Computed values

DFT-PBEsol run on In5P2As2Sb (Cm, #8), (010) surface, 4.3 Å thick finished: surface energy = 0.46 J/m²
DFT-r2SCAN run on Ba4AgIn (P4/mmm), (101) surface, 15.9 Å film finished: surface energy = 0.49 J/m²